With r²SCAN on HSE06 geometries, we obtain for S on O's site in alpha-quartz SiO2 (P3221) (charge +1, spin 1/2, about C1 symmetry, nucleus: O with 2 Si at 1.62 Å, 3.11 Å from the atom with the most spin) (remark: in a test radical the isotropic part was over 25% off the all-electron value) a ¹⁷O isotropic hyperfine coupling constant of -11.3 MHz and a ¹⁷O anisotropic hfi parameter (A∥ − a)/2 of -4.47 MHz.